Calculated properties

Within Stillinger-Weber (force field), HgZnSeTe (space group P3m1) is found to have a V/N of 28.0 Å3/atom.
Within TASK, AgPd₂Mn (space group P4/mmm) (under 16 GPa) is found to have a net spin moment of 1.15 Bohr magnetons per atom.
Within r2SCAN, Cu₃Fe (space group I4/mmm) is found to have a heat of formation of 0.14 eV per atom.
Bi₃S₄ (space group R3̄m) ((0001) in-plane biaxial strain of +0.8%) was studied in vdW-DF-cx, where its computed energy band gap equals 0.00 eV.